Simulation summary

## a-InGaZnO4, O atom (bonded to 2 Ga and 2 Zn; 2.68 Å from the defect) at an O vacancy holding one H (charge +1; as H on metal; the missing O was bonded to 2 Ga and 1 Zn; nearest metals Zn at 2.2 Å, Ga at 2.2 Å, Ga at 2.4 Å, Zn at 2.8 Å and Ga at 3.2 Å)
r2SCAN meta-GGA results
remark: not checked against measurements; a learned potential made the glass; without the cell's charged background, about 0.2 eV higher per unit of positive charge; with the core hole its sign may differ
initial-state oxygen 1s core-electron binding energy minus its mean value in the film without defects: 1.00 eV
defect-induced initial-state shift in the O 1s binding energy of the same atom: 0.40 eV

## gaseous Pt(MeCp)Me3⁺, doublet, cation of: trimethyl(methylcyclopentadienyl)platinum
ωB97X-D3(BJ) results
zero-point energy EZP: 6.090 eV

## one N atom replacing one O atom in a-In2O3, O site originally coordinated by four In atoms at 2.12, 2.15, 2.17 and 2.47 Å
DD-PBE0 results
remark: a learned potential made the glass; not checked against measurements, and a related check on crystals missed; one site in one model
V_O filling energy per ½N2 (charge 0 vacant, -1 occupied, εF at the CBM, negative if energy is released): 0.81 eV
V_O filling energy per ½N2 (charge +2 vacant, -1 occupied, εF at the CBM, negative if energy is released): 1.05 eV

## isolated neutral Si–Cl atom pair, unrestricted formalism, lowest electronic state obtained
scalar-relativistic r²SCAN results
⟨S²⟩ at 1.5 Å: 0.76
⟨S²⟩ at 1.6 Å: 0.76
⟨S²⟩ at 1.8 Å: 0.76

## hydroxylated m-ZrO2(-111) with 4.5 bridging OH/nm², reaction O-H* + Mo(C6H6)2 → O-Mo(C6H6)(C6H6·H)*, cell footprint 1.33 nm²
optB88-vdW//r²SCAN+rVV10 results
remark: not checked against measurements; a structure isn't fully relaxed
reaction energy before product desorption, relative to the separated reactants: -0.28 eV

## the gas-phase ion-pair formation e⁻ + PO2(OH) → PO2⁺ + OH⁻ + e⁻
CCSD(T)//ωB97X-D3(BJ) results
remark: not checked against measurements
reaction threshold energy from thermochemistry at 0 K: 13.45 eV

## gas-phase reaction AlH2(dmap) → AlH(CH3N(CH3)CH2CH(CH2)O) + H2, dmap: 1-dimethylamino-2-propoxide
r²SCAN+rVV10//PBE0-D3(BJ) results
remark: not checked against measurements
ΔHr(T = 298 K): 130.3 kJ mol⁻¹

## Ti on Mo's site in amorphous MoN, mean over sites
PBEsol on r²SCAN geometries results
remark: not checked against measurements; a learned potential made the glass; sites were chosen for an easy hop of the host's atom
activation barrier for a jump into an adjacent vacant Mo site: 1.02 eV

## a 5-atom W cluster on Cu(111), lowest form found, unreacted with the surface
r²SCAN+rVV10 results
remark: this method missed its lab check; rests on an intact structure that is metastable against reacting with the surface
E_(N−1) + E1 − EN (adsorbed clusters and isolated adatom): 2.99 eV

## amorphous Al2O3 surface with OH at an areal density of 7.2 nm⁻², O atom (bonded to C and Hf; accepting an H bond from O; one of 2 alike) of intact adsorbed Hf(OMe)4, 0.90 nm⁻² coverage
r²SCAN ΔSCF on r²SCAN+rVV10 geometries results
remark: its lab check passed, but had no case like this; one small patch, and a learned potential made the glass; the surface is metastable, as it has a lower form; partly dissociated, with a bond stretched by over 18%; a bond of the surface opens
O 1s core-level binding energy (CLBE, from the surface's pre-adsorption vacuum level, aligned to one measured peak): 535.79 eV
O 1s core-level shift with respect to the substrate line: -0.24 eV
initial-state contribution to the O 1s core-level shift relative to the substrate peak: -0.19 eV
ΔBE_final(O 1s) vs. substrate peak: -0.05 eV

## amorphous In-Zn-O with In:Zn = 5:1, In atom (neighbours O at 2.01, 2.14, 2.19 and 2.25 Å; H at 1.83 Å; nearest metal In at 3.22 Å; 1.83 Å from the defect) at an O vacancy holding one H (charge +1; as H on metal; the missing O was bonded to 3 In and 1 Zn; nearest metals In at 2.0 Å, Zn at 2.5 Å, In at 2.6 Å, In at 2.8 Å and In at 3.0 Å)
r2SCAN meta-GGA results
remark: not checked against measurements; a learned potential made the glass; without the cell's charged background, about 0.2 eV higher per unit of positive charge; with the core hole its sign may differ
initial-state indium 1s core-electron binding energy minus its mean value in the film without defects: 0.56 eV
defect-induced initial-state shift in the In 1s binding energy of the same atom: 0.31 eV

## transfer of one H atom from adsorbed cyclo[CCHCHCHCH] to the surface, giving cyclo[CCCHCHCH]*, on the silicon-terminated (111) facet of CoSi2
optB88-vdW//rev-vdW-DF2 results
remark: the same calculation in rev-vdW-DF2 missed its lab check
intrinsic activation energy of the surface step, from the adsorbed reactant: 1.12 eV

## isolated neutral Li–Ni atom pair, state: lowest found, energy reference: free atoms
scalar-relativistic PBE0 results
remark: not checked against measurements
energy relative to the separated atoms at R = 0.7 Å: 58.93 eV
energy relative to the separated atoms at R = 0.8 Å: 33.82 eV
energy relative to the separated atoms at R = 0.9 Å: 19.68 eV
energy relative to the separated atoms at R = 1 Å: 11.76 eV
energy relative to the separated atoms at R = 1.1 Å: 7.294 eV
energy relative to the separated atoms at R = 1.2 Å: 4.715 eV

## tungsten (110) surface with an ordered (2×1) oxygen adlayer in three-fold hollows at half-monolayer coverage, reaction HfCp(NMe2)3 → C11H22HfN3* + H* (by C-H scission, on the surface's metal atoms; HfCp(NMe2)3 = (cyclopentadienyl)tris(dimethylamido)hafnium), 1.13 nm² surface unit cell, gas-phase pressure of 10 Pa
transition-state theory on r²SCAN+rVV10 results
remark: this method missed its lab check on sticking probabilities; assumes that the H is carried off; crowded by its periodic images; with estimated vibrations
log10 of the net rate per site in s⁻¹ at 150 °C, ignoring competing reactions: 2.3
log10 of the net rate per site in s⁻¹ at 250 °C, ignoring competing reactions: 2.1
log10 of the net rate per site in s⁻¹ at 350 °C, ignoring competing reactions: 0.6
log10 of the net rate per site in s⁻¹ at 450 °C, ignoring competing reactions: -0.4

## perovskite SrTiO3 with 1 Zr for Ti in 4 formula units, (111) film clamped to the lattice of SrRuO3, space group P1, pseudocubic axes a ≤ b ≤ c
r²SCAN+rVV10 results
remark: not checked against measurements; for one orientation of the dopants; the cell is polar, so this may be a frozen ferroelectric's response; omits the quantum motion that keeps real SrTiO3 non-polar; includes local shifts around the defects
ionic polarisation using formal charges: 8.8 μC/cm²

## solid Pr(C5HMe4)3 (C5HMe4 has SMILES Cc1c(C)c(C)[cH-]c1C), crystal of discrete molecules packed in R-3, 2 f.u. in the primitive cell
r²SCAN+rVV10//rev-vdW-DF2 results
remark: the same calculation in rev-vdW-DF2 missed its lab check on differences between like compounds; melting and decomposition are ignored
log10 of the vapor pressure in Pa at 25 °C: -9.9
log10 of the vapor pressure in Pa at 200 °C: 0.1
log10 of the vapor pressure in Pa at 250 °C: 1.8
log10 of the vapor pressure in Pa at 300 °C: 3.1
sublimation temperature T_sub at a vapour pressure of 1 mmHg: 536 K

## cyclo[CH(O)CH2CH2CHCHCH](ads) + O(ads) → cyclo[CH(O)CH2CHCHCHCH](ads) + OH(ads) on Rh(111)
harmonic transition-state theory on optB88-vdW//rev-vdW-DF2 results
remark: the same calculation in rev-vdW-DF2 missed its lab check on barriers
log10 of the forward rate constant in s⁻¹ at 200 °C, per site at unit coverages: 0.4
log10 of the forward rate constant in s⁻¹ at 300 °C, per site at unit coverages: 2.7
log10 of the forward rate constant in s⁻¹ at 400 °C, per site at unit coverages: 4.2
base-10 logarithm of the per-site reverse rate constant in s⁻¹ at 300 °C and unit coverages: 3.8

## beta-Si3N4 in P6_3/m, No. 176, oxygen–oxygen complex (O_N–O_i), ground-state configuration in each charge state
r2SCAN meta-GGA results
remark: its two charges lie on unlike sites or axes; not checked against measurements
(-1/-3) CTL above the VBM: 4.96 eV
pressure coefficient of the (-1/-3) transition level relative to the valence band maximum: 12 meV/GPa
d[EC − ε(-1/-3)]/dP: 3 meV/GPa

## a-Ga2O3, O atom (bonded to 3 Ga; 3.84 Å from the defect) at interstitial H (charge -1; as a hydroxyl; nearest metals Ga at 2.2 Å, Ga at 2.7 Å, Ga at 3.0 Å, Ga at 3.2 Å and Ga at 3.3 Å)
r2SCAN meta-GGA results
remark: such values missed their lab check; a learned potential made the glass; metals trap two of the electrons, and in HSE06 such forms are almost never as stable as charge +1; includes a lasting rearrangement of the glass
¹⁷O C_Q: 6.45 MHz
quadrupolar asymmetry parameter ηQ: 0.34

## monoclinic HfO2 in P2_1/c, No. 14, titanium–fluorine complex (Ti_Hf–F_i), ground-state configuration in each charge state
HSE06 hybrid DFT results
remark: the pair may not be bound; the supercell may bias an open shell's anisotropy; it may have changed its form; not checked against measurements
formation enthalpy change of the defect in charge state -3 with +2% equibiaxial strain in the (001) plane, Fermi energy at the valence-band edge: -271 meV

## hafnon (HfSiO4), silicon vacancy, charge +1, spin 3/2, about Cs symmetry, nucleus: O with 1 Si at 1.78 Å and 2 Hf at 2.20 to 2.29 Å, 4.59 Å from the atom with the most spin, mean of 2 alike
HSE06 hybrid DFT results
remark: this charge is never the stable one; a lower, rearranged state exists; the state is in doubt; the ground state is unsure
principal component of A(¹⁷O) with the smallest absolute value: 5.40 MHz
¹⁷O A-tensor eigenvalue of intermediate magnitude: 5.97 MHz
¹⁷O principal hyperfine coupling constant (largest in magnitude): -70.1 MHz
core-polarisation term of the isotropic ¹⁷O HFCC: 21.5 MHz

## wurtzite ZnO in P6_3mc, No. 186, cobalt substituting for zinc, charge 0, spin 3/2, about C3v symmetry, nucleus: Co with 4 O at 1.97 to 1.99 Å, part of the defect and with the most spin
r²SCAN on HSE06 geometries results
spin-up minus spin-down electron count in the atom's Voronoi cell: 2.650 electrons

## surface reaction CHNH* → CNH* + H* on the Si-terminated MnP-type RhSi(011) surface (axes b < a < c)
rev-vdW-DF2 results
remark: this method missed its lab check
intrinsic activation energy of the surface step, from the adsorbed reactant: 1.21 eV

## dissociative electron capture by GaF to give Ga + F⁻ in the gas phase
r²SCAN-D4//ωB97X-D3(BJ) results
remark: not checked against measurements
reaction threshold energy from thermochemistry at 0 K: 2.70 eV